Simulation summary

PBEsol+D3(BJ) run on Al2SeS (R3m) finished: hole effective mass (harmonic mean over directions) = 0.437 m₀, modulus of rigidity (Hill average) = 23.07 GPa, VRH-averaged elastic modulus E = 57.62 GPa, C11 = 105.4 GPa, C12 = 27.80 GPa